Simulation summary

Calculations on the aluminum adatom on the aluminum-terminated (101) face of D0_22-type Al3Ta (bulk-truncated surface, most stable termination) with RPBE (remark: not checked against measurements; this ideal face wouldn't be stable in equilibrium) yield an effective formation energy with chemical potentials set by the stoichiometric bulk crystal at 300 °C of -0.36 eV.
With DFT-PBEsol, we obtain for a surface Si vacancy on Pd/Si-terminated Pd2Si(11-21) (Fe2P structure) (surface atoms displaced to the lowest-energy structure found in the as-cut cell) (remark: not checked against measurements; may depend on the cell's size; the crystal distorts easily, so it may depend on the cell) an effective formation energy with chemical potentials set by the stoichiometric bulk crystal at 300 °C of 0.93 eV.
Calculations on V_Ru-V_Si divacancy in RuSi (space group Pm-3m, #221) with DFT-PBEsol (remark: the same calculation in r2SCAN missed its lab check on diffusion in compounds) yield a defect formation energy (effective), E_f^eff, for the on-stoichiometry crystal at 300 °C of 1.91 eV.
With DFT-PBEsol, we obtain for V_Zr-V_Si divacancy in ZrSi (space group Cmcm, #63) (remark: the same calculation in r2SCAN missed its lab check on diffusion in compounds) a defect formation energy (effective), E_f^eff, for the on-stoichiometry crystal at 300 °C of 4.27 eV.
With RPBE, we obtain for a vanadium monovacancy in Al3V (space group I4/mmm, #139) (D0₂₂ phase) (remark: the same calculation in r2SCAN missed its lab check on diffusion in compounds; uses lower magnetic states in which it wasn't relaxed) a defect formation energy (effective), E_f^eff, for the on-stoichiometry crystal at 300 °C of 1.17 eV.
With DFT-r2SCAN, we obtain for a zirconium monovacancy in ZrSi2 (space group Cmcm, #63) (remark: this method missed its lab check on diffusion in compounds) a defect formation energy (effective), E_f^eff, for the on-stoichiometry crystal at 300 °C of 1.10 eV.
Calculations on the Y adatom on Al/Y-terminated C15 Al2Y(111) (bulk-truncated surface, most stable termination) with DFT-PBEsol (remark: not checked against measurements; this ideal face wouldn't be stable in equilibrium) yield an effective formation energy with chemical potentials set by the stoichiometric bulk crystal at 300 °C of 1.64 eV.
With DFT-PBEsol, we obtain for the Si adatom on Si-terminated A15 Mo3Si(210) (bulk-truncated surface, most stable termination) (remark: not checked against measurements; this ideal face wouldn't be stable in equilibrium) an effective formation energy with chemical potentials set by the stoichiometric bulk crystal at 300 °C of -1.25 eV.
With RPBE, we obtain for the Mo adatom on the terminating Al layer of the C2/m Al8Mo3(001) slab (ideally cleaved surface, lowest-energy termination, cell angle β = 101°) (remark: not checked against measurements; uses lower magnetic states in which it wasn't relaxed) an effective formation energy with chemical potentials set by the stoichiometric bulk crystal at 300 °C of 0.64 eV.
With DFT-PBEsol, we obtain for the Al vacancy on Al-terminated D023 Al3Zr(112) (bulk-truncated surface, most stable termination) (remark: not checked against measurements) an effective formation energy with chemical potentials set by the stoichiometric bulk crystal at 300 °C of 1.27 eV.
With DFT-PBEsol, we obtain for the Cu adatom on Al-terminated D513 Cu2Al3(0001) (unreconstructed surface) (remark: not checked against measurements; another, rearranged cut of this plane is lower; this ideal face wouldn't be stable in equilibrium) an effective formation energy with chemical potentials set by the stoichiometric bulk crystal at 300 °C of 0.16 eV.
With RPBE, we obtain for interstitial Al in Al3Hf (space group I4/mmm) (D022 structure) (remark: not checked against measurements) a defect formation energy (effective), E_f^eff, for the on-stoichiometry crystal at 300 °C of 0.98 eV.
With RPBE, we obtain for substitutional Al on the Zr sublattice paired with a single Zr vacancy in ZrAl (space group Cmcm, #63) (remark: the same calculation in r2SCAN missed its lab check on diffusion in compounds; its lowest form is Al vacancy plus 2 × Al on Zr's site) a defect formation energy (effective), E_f^eff, for the on-stoichiometry crystal at 300 °C of 3.60 eV.
With DFT-r2SCAN, we obtain for a native lanthanum interstitial in Al2La (space group Fd-3m, #227) (remark: not checked against measurements; its lowest form is La on Al's site plus Al interstitial) a defect formation energy (effective), E_f^eff, for the on-stoichiometry crystal at 300 °C of 4.25 eV and an E_b for La on Al's site and Al interstitial (energy released on pairing) of 0.70 eV.
Calculations on Pt on Al's site paired with one Al vacancy in PtAl2 (space group Fm-3m) with DFT-r2SCAN (remark: this method missed its lab check on diffusion in compounds; its lowest form is 2 × Al vacancy plus Pt interstitial) yield a defect formation energy (effective), E_f^eff, for the on-stoichiometry crystal at 300 °C of 3.96 eV.
Calculations on a rhodium monovacancy in RhSi (space group Pnma, #62) with DFT-r2SCAN (remark: this method missed its lab check on diffusion in compounds) yield a defect formation energy (effective), E_f^eff, for the on-stoichiometry crystal at 300 °C of 2.16 eV.
With DFT-PBEsol, we obtain for a surface Os vacancy on Os/Si-terminated OsSi(110) (CsCl structure) (unreconstructed surface) (remark: not checked against measurements; this ideal face wouldn't be stable in equilibrium) an effective formation energy with chemical potentials set by the stoichiometric bulk crystal at 300 °C of 0.29 eV.
With DFT-PBEsol, we obtain for substitutional Ca on the Si sublattice paired with a single Si vacancy in CaSi2 (space group R-3m, #166) (remark: the same calculation in r2SCAN missed its lab check on diffusion in compounds) a defect formation energy (effective), E_f^eff, for the on-stoichiometry crystal at 300 °C of 3.05 eV.
Calculations on a vacancy on the Rh sublattice at the Al-terminated (100) surface of CsCl-type RhAl (bulk-truncated surface, most stable termination) with DFT-PBEsol (remark: not checked against measurements; may include the magnetism of the slab's underside; this ideal face wouldn't be stable in equilibrium) yield an effective formation energy with chemical potentials set by the stoichiometric bulk crystal at 300 °C of 0.00 eV.
Calculations on V_Rh-V_Si divacancy in Rh2Si (space group Pnma, #62) with DFT-PBEsol (remark: the same calculation in r2SCAN missed its lab check on diffusion in compounds) yield a defect formation energy (effective), E_f^eff, for the on-stoichiometry crystal at 300 °C of 3.14 eV.
With DFT-PBEsol, we obtain for an adsorbed Sc atom on Al-terminated ScAl(100) (CsCl type) (bulk-truncated surface, most stable termination) (remark: not checked against measurements; its lowest form is Sc on Al's site plus Al adatom) an effective formation energy with chemical potentials set by the stoichiometric bulk crystal at 300 °C of 0.85 eV.
Calculations on the Al atom adsorbed on Al–Sc-terminated L12-Al3Sc(111) (unreconstructed surface) with DFT-PBEsol (remark: not checked against measurements) yield an effective formation energy with chemical potentials set by the stoichiometric bulk crystal at 300 °C of 0.46 eV.
Calculations on the Ti vacancy on Al/Ti-terminated L10 TiAl(101) (unreconstructed surface) with RPBE (remark: not checked against measurements; uses lower magnetic states in which it wasn't relaxed) yield an effective formation energy with chemical potentials set by the stoichiometric bulk crystal at 300 °C of 0.87 eV.
Calculations on interstitial Si in Hf2Si (space group I4/mcm) with RPBE (remark: not checked against measurements) yield a defect formation energy (effective), E_f^eff, for the on-stoichiometry crystal at 300 °C of 4.36 eV.
With RPBE, we obtain for a native aluminum interstitial in Al6Re (space group Cmcm, #63) (remark: not checked against measurements) a defect formation energy (effective), E_f^eff, for the on-stoichiometry crystal at 300 °C of 1.39 eV.
With RPBE, we obtain for the aluminum adatom on the aluminum-terminated (110) face of D0_22-type Al3Ti (bulk-truncated surface, most stable termination) (remark: not checked against measurements; uses lower magnetic states in which it wasn't relaxed) an effective formation energy with chemical potentials set by the stoichiometric bulk crystal at 300 °C of 0.20 eV.
Calculations on the aluminum vacancy on the aluminum-terminated (11-1) face of CuAl (C2/m) (surface atoms displaced to the most stable 1×1 structure found, β = 125° setting) with DFT-PBEsol (remark: not checked against measurements; its lowest form is Al vacancy plus Al on Cu's site plus Cu on Al's site; another, rearranged cut of this plane is lower; this form of the face wouldn't be stable in equilibrium) yield an effective formation energy with chemical potentials set by the stoichiometric bulk crystal at 300 °C of 0.34 eV.
Calculations on atomic Si(ads) on the Si-terminated (211) plane of CuAl2-type Ta2Si (surface atoms displaced to the lowest-energy structure found in the as-cut cell) with DFT-r2SCAN (remark: not checked against measurements; this form of the face wouldn't be stable in equilibrium) yield an effective formation energy with chemical potentials set by the stoichiometric bulk crystal at 300 °C of -0.19 eV.
With RPBE, we obtain for the Al adatom on Al/Ti-terminated Cmmm Al2Ti(010) (ideal cleavage, energetically preferred termination, b > a) (remark: not checked against measurements; uses lower magnetic states in which it wasn't relaxed) an effective formation energy with chemical potentials set by the stoichiometric bulk crystal at 300 °C of 0.87 eV.
With RPBE, we obtain for a native silicon interstitial in TiSi2 (space group Fddd, #70) (cell axes in order of increasing length a, b, c) (remark: not checked against measurements) a defect formation energy (effective), E_f^eff, for the on-stoichiometry crystal at 300 °C of 2.32 eV.
With RPBE, we obtain for an adsorbed Ca atom on Ca/Si-terminated CaSi(001) (CrB structure) (unreconstructed surface) (remark: not checked against measurements; this ideal face wouldn't be stable in equilibrium) an effective formation energy with chemical potentials set by the stoichiometric bulk crystal at 300 °C of 0.48 eV.
With DFT-PBEsol, we obtain for the Ni vacancy on Al/Ni-terminated D513 Ni2Al3(01-11) (ideal cut, lowest-energy termination) (remark: not checked against measurements; this ideal face wouldn't be stable in equilibrium) an effective formation energy with chemical potentials set by the stoichiometric bulk crystal at 300 °C of 0.03 eV.